At the DFT-PBE level, GaPSe4 (I-4) shows an electron effective mass of 0.80 m_e. At the DFT-r2SCAN level, ordered PbTi0.5Hf0.5O3 (P4/mmm) (at 8 GPa) (remark: doubtful) shows an electron effective mass of 0.77 m_e. According to DFT-r2SCAN, MgLiP (P-62m) has an electron effective mass of 0.31 m_e. According to RPBE, BaAl2TiO6 (I-42m) has an electron effective mass of 1.65 m_e. According to DFT (LDA), ordered Ga0.5Al0.5N (P3m1) (+2% biaxial strain in the (0001) plane) has an electron effective mass of 0.25 m_e. At the rev-vdW-DF2 level, CrPS4 (C2/m) (-2.25% biaxial strain in the (001) plane, other dimensions held) shows an electron effective mass of 1.10 m_e. At the optB88-vdW level, Li4TaBiNb2O12 (R3) (+3% uniaxial strain along [0001], other dimensions held) shows an electron effective mass of 2.43 m_e. According to DFT (LDA), CoSbS (P213) (-1.5% uniaxial strain along [001]) has an electron effective mass of 4.32 m_e. At the DFT-PBE level, ordered Ba0.5Sr0.5ZrO3 (Pmm2) (+1.5% biaxial strain in the (001) plane) shows an electron effective mass of 0.57 m_e. According to LAK, Sr2SnPbO6 (Fm-3m) has an electron effective mass of 0.13 m_e. At the DFT-PBE level, 2H-CuGaO2 shows an electron effective mass of 0.45 m_e. According to MS2, ScGaAlN3 (I4mm) (-3% biaxial strain in the (001) plane) (remark: doubtful) has an electron effective mass of 0.26 m_e. At the DFT-PBE level, ordered Sc0.25In0.5Al0.25N (P4mm) (+2.4% uniaxial strain along [110]) shows an electron effective mass of 0.13 m_e. According to vdW-DF2, ordered MoS1.5Te0.5 (P3m1) (-1.5% biaxial strain in the (0001) plane) has an electron effective mass of 0.69 m_e. At the DFT-PBEsol level, Li3TaO4 (Pmn21) (+1% uniaxial strain along [001], other dimensions held) shows an electron effective mass of 0.67 m_e. At the DFT-PBEsol level, ordered RbIn0.5Ga0.5Se2 (I-42m) shows an electron effective mass of 0.21 m_e. At the DFT-r2SCAN level, ordered BaZr0.5Ti0.5O3 (P4/mmm) (+1.5% uniaxial strain along [110]) (remark: doubtful) shows an electron effective mass of 0.76 m_e. According to GFN1-xTB (tight binding), ordered Sn0.25Si0.75C (Amm2) has an electron effective mass of 0.42 m_e. At the DFT-PBE level, Al3PAsSb (Cm) shows an electron effective mass of 0.33 m_e. At the DFT-PBE level, TaSbO5 (Pm) (+0.8% biaxial strain in the (100) plane) shows an electron effective mass of 0.48 m_e. At the DFT-PBE level, K2SeBr6 (Fm-3m) (-2% uniaxial strain along [111]) (remark: doubtful) shows an electron effective mass of 0.38 m_e. At the DFT-PBE level, Y3Sc2In3N8 (Pm) (+1.5% uniaxial strain along [010]) shows an electron effective mass of 0.24 m_e. According to DFT (LDA), NiPS3 (C2/m) (remark: doubtful: the gap is so narrow that the bands may be inverted) has an electron effective mass of 1.17 m_e. At the DFT-PBEsol level, BaSrHf2O6 (P4/mmm) (+2% biaxial strain in the (001) plane) shows an electron effective mass of 0.50 m_e.